{"formula": "MgTaRu2", "sg": "#225", "xc": "r2SCAN", "ε″ (interband, 3 eV)": 24, "ε″ (interband, 5 eV)": 11}
{"formula": "Ba2CoIr", "sg": "#160", "xc": "r2SCAN+rVV10", "ε″ (interband, 0.5 eV)": 33, "ε″ (interband, 0.75 eV)": 20, "ε″ (interband, 1 eV)": 19, "ε″ (interband, 1.25 eV)": 17, "ε″ (interband, 1.5 eV)": 17, "ε″ (interband, 2 eV)": 14}
{"formula": "TaNbVRh", "sg": "#99", "xc": "r2SCAN", "ε″ (interband, 3 eV)": 19, "ε″ (interband, 5 eV)": 14}
{"formula": "BaAg6Sn6", "sg": "#71", "xc": "r2SCAN", "ε″ (interband, 3 eV)": 13, "ε″ (interband, 5 eV)": 3.8}
{"formula": "Y6GeS5", "sg": "#12", "xc": "r2SCAN", "ε″ (interband, 3 eV)": 4.9, "ε″ (interband, 5 eV)": 4.4}
{"formula": "V3Co3Ga2", "sg": "#224", "xc": "r2SCAN", "ε″ (interband, 3 eV)": 19, "ε″ (interband, 5 eV)": 8.0}
{"formula": "Y3NiPd2", "sg": "P21/m", "xc": "r2SCAN", "ε″ (interband, 0.5 eV)": 63, "ε″ (interband, 0.75 eV)": 42, "ε″ (interband, 1 eV)": 30, "ε″ (interband, 1.25 eV)": 25, "ε″ (interband, 1.5 eV)": 22, "ε″ (interband, 2 eV)": 16}
{"formula": "Rh2GeAs", "sg": "#11", "xc": "r2SCAN", "ε″ (interband, 3 eV)": 17, "ε″ (interband, 5 eV)": 13}
{"formula": "CaNiIn", "sg": "Pnma", "xc": "r2SCAN", "ε″ (interband, 3 eV)": 8.4, "ε″ (interband, 5 eV)": 3.8}
{"formula": "Nb5Mn4Fe", "sg": "P4/mmm", "xc": "r2SCAN", "ε″ (interband, 0.5 eV)": 41, "ε″ (interband, 0.75 eV)": 26, "ε″ (interband, 1 eV)": 25, "ε″ (interband, 1.25 eV)": 33, "ε″ (interband, 1.5 eV)": 36, "ε″ (interband, 2 eV)": 44}
{"formula": "SrCaZnSn", "sg": "#216", "xc": "r2SCAN", "ε″ (interband, 0.5 eV)": 95, "ε″ (interband, 0.75 eV)": 68, "ε″ (interband, 1 eV)": 39, "ε″ (interband, 1.25 eV)": 48, "ε″ (interband, 1.5 eV)": 19, "ε″ (interband, 2 eV)": 15}
{"formula": "Ca2InSbAs", "sg": "#11", "xc": "r2SCAN+rVV10", "ε″ (interband, 3 eV)": 11, "ε″ (interband, 5 eV)": 8.1}
{"formula": "CoSi4", "sg": "#152", "xc": "r2SCAN", "ε″ (interband, 3 eV)": 31, "ε″ (interband, 5 eV)": 16}
{"formula": "Au4Ga2Sn", "sg": "Cmmm", "xc": "r2SCAN", "ε″ (interband, 3 eV)": 8.6, "ε″ (interband, 5 eV)": 4.9}
{"formula": "TaSnSb", "sg": "#70", "xc": "r2SCAN", "ε″ (interband, 3 eV)": 23, "ε″ (interband, 5 eV)": 15}
{"formula": "Ba3Pd4Au4", "sg": "#217", "xc": "r2SCAN", "ε″ (interband, 3 eV)": 8.8, "ε″ (interband, 5 eV)": 5.2}